With r2SCAN+U, we obtain for Bi2CoPtO8 (No. 65) an avg. Bader charge (Bi) of 2.56 e, an avg. Bader charge (Co) of 1.51 e, an avg. Bader charge (Pt) of 1.74 e and an avg. Bader charge (O) of -1.05 e.
Calculations on AgPdCl2F4 (No. 2) with DFT-r2SCAN yield a stiffness matrix element C45 of -1.8 GPa, a stiffness matrix element C46 of -8.6 GPa and a stiffness matrix element C56 of 3.5 GPa.
With r2SCAN+rVV10, we obtain for AgB2PO6 (C2/c) a B/G ratio of 1.76, a longitudinal sound velocity vL of 4.63 km/s, a transverse sound velocity of 2.63 km/s, an average acoustic velocity of 2.92 km/s, a Debye temperature of 390 K and an amorphous limit of the lattice thermal conductivity of 1.1 W m-1 K-1.
With r2SCAN+rVV10, we obtain for Ag2CuAlTe4 (No. 82) (remark: metallic, and in good metals electrons carry most of the heat) a B/G ratio of 11.1, a longitudinal sound velocity vL of 3.18 km/s, a transverse sound velocity of 0.90 km/s, an average acoustic velocity of 1.03 km/s, a Debye temperature of 100 K and an amorphous limit of the lattice thermal conductivity of 0.30 W m-1 K-1.